First-principles data

According to DFT (LDA), ZrCoNi6 [#123] has a magnetic moment of 0.40 μB per atom.
At the OFR2 level, a vanadium-for-Mo substitution in Mo2Ga2C [#194] (25% V doping) shows a density of states within about 0.4 eV of the Fermi energy of 0.473 states/eV per atom.
At the HISS level, Rh7In [#225] shows a density of states within about 0.4 eV of the Fermi energy of 0.607 states/eV per atom.
At the DFT (r2SCAN) level, a Si-for-O substitution (3-fold site) in CaCu2O3 [#59] (1/24 substitution) shows a density of states within about 0.4 eV of the Fermi energy of 0.259 states/eV per atom.